1. monoclinic YGaSe2 (space group Pm): HSE06 (remark: doubtful) electron effective mass 0.22 m_e